compound & symmetry & functional & result \\
\hline
La2TeS3 & Pma2 & HSE & theoretical VBM–CBM gap 0.00 eV \\
B8Se12S3I6 & P2_1/m & HSE & theoretical VBM–CBM gap 2.06 eV \\
RbCrH2O & R-3m & r²SCAN & formation energy per atom -0.94 eV atom⁻¹ \\
K3Mn2SbO6 & C2/m & r2SCAN+U & net magnetization 0.00 Bohr magnetons per atom \\